Calculated properties

DFT-PBEsol predicts that Va$_\text{Ni}^{0}$ (site 3 of 4) in Ni$_9$Sn$_2$Sb (space group I4/mmm) (48-site supercell, all Δμ = 0 relative to the elemental phases) has a formation enthalpy of 0.56 eV.
mBEEF predicts that Va$_\text{Bi}^{0}$ in Ca$_5$Bi$_3$O$_{12}$ (space group P-62m) (40-site supercell, all Δμ = 0 relative to the elemental phases) (remark: doubtful: it includes the strain energy of another functional's geometry) has a formation enthalpy of 6.43 eV.
DFT-HSE06 predicts that Va$_\text{Ta}^{0}$ in TiTa$_2$Ru$_6$Al$_3$ (space group P-3m1) (36-site supercell, all Δμ = 0 relative to the elemental phases) (remark: doubtful: it includes the strain energy of another functional's geometry) has a formation enthalpy of 6.84 eV.
DFT-r2SCAN predicts that a neutral In-on-Ga antisite (site 1 of 2) in In2GaSe2S (space group P3m1) (36-atom cell, from the pure elements) (remark: doubtful: it includes the strain energy of another functional's geometry) has a formation enthalpy of -0.03 eV.
DFT-HSE06 gives In$_\text{Pd}^{0}$ in PdNi$_2$InSb (space group P3m1) (30-site supercell, all Δμ = 0 relative to the elemental phases) (remark: doubtful: it includes the strain energy of another functional's geometry) a formation enthalpy of 0.52 eV.
TM gives Va$_\text{Hg}^{0}$ (site 1 of 2) in CdHg$_2$Zn$_3$S$_6$ (space group P3m1) (48-site supercell, all Δμ = 0 relative to the elemental phases) (remark: doubtful: it includes the strain energy of another functional's geometry) a formation enthalpy of 1.79 eV.
SevenNet-l3i5 (machine-learned potential) predicts that Va$_\text{Y}^{0}$ (next to 3 As and 3 Te) in Y$_8$As$_3$Te$_4$Se (space group R-3m) (32-site supercell, all Δμ = 0 relative to the elemental phases) has a formation enthalpy of 1.75 eV.
PET-OMat-S (machine-learned potential) predicts that Va$_\text{Rb}^{0}$ in RbCuCl$_3$ (space group C2/c) (40-site supercell, all Δμ = 0 relative to the elemental phases) has a formation enthalpy of 4.24 eV.